Simulation summary

Crystal	System	Functional	Remark	Result
OH-terminated amorphous Al2O3 (7.2 OH nm⁻²)	reaction [C4H12NSi]* + Mo(MeCp)(CO)2(NO) → [C4H12NSi]Mo(MeCp)(CO)(NO)* + CO (Mo(MeCp)(CO)2(NO) = dicarbonyl(methylcyclopentadienyl)(nitrosyl)molybdenum) at a full inhibitor layer of bis(dimethylamino)dimethylsilane (bound by SiMe2(NMe2)2 + H* → SiC4H12N* + C2H7N; 1.8 per nm²), less one molecule per cell,, 1.11 nm² slab cell, gas phase at 10 Pa	transition-state theory on HSE06-D3(BJ)//r2SCAN+rVV10	not checked against measurements; an unconfirmed saddle; one patch of a glass that a learned potential made; the slab has a lower form; with estimated vibrations	log10 of the site-normalized net reaction rate in s⁻¹ at 150 °C, with competing channels neglected -16.2; log10 of the site-normalized net reaction rate in s⁻¹ at 250 °C, with competing channels neglected -13.6; log10 of the site-normalized net reaction rate in s⁻¹ at 350 °C, with competing channels neglected -11.7
gas-phase reaction Rh(thd)(CO)2 + H2 → RhH(CO)2 + Hthd	thd: 2,2,6,6-tetramethyl-3,5-heptanedionato	transition-state theory on ωB97M-V	not checked against measurements; the saddle lies below the separated products; oxidative addition wasn't searched	log10 of the pseudo-first-order rate coefficient (s⁻¹) at 200 °C under 100 Pa of the co-reactant -8.6; log10 of the pseudo-first-order rate coefficient (s⁻¹) at 300 °C under 100 Pa of the co-reactant -6.3; log10 of the pseudo-first-order rate coefficient (s⁻¹) at 400 °C under 100 Pa of the co-reactant -4.7
dissociative electron capture by gaseous SnH3(NCO) to give SnH2(NCO)⁻ and atomic hydrogen	-	r2SCAN-D4//ωB97X-D3(BJ)	not checked against measurements	thermochemical threshold at 0 K 0.43 eV
hcp Ru (10-11)[1-210] symmetrical tilt grain boundary containing Sc	boundary loaded with 1.52 solute atoms per nm²	r²SCAN	this method missed its lab check	impurity segregation energy at its preferred segregation site, relative to its preferred site in bulk ruthenium (negative if bound) -0.47 eV